DFT results

| crystal | symmetry | case | functional | remark | vertical emission energy for recombination of a valence band hole with the defect in charge state -3 [eV] |
|---|---|---|---|---|---|
| monoclinic hafnium(IV) oxide | P21/c, #14 | Os_Hf defect, net spin 0 μB at charge -2 and 1 μB at charge -3 | r²SCAN | a lower electronic state was found; one charge is never the lowest (negative U); the host also self-traps holes; such energies were too low in their lab check | 2.07 |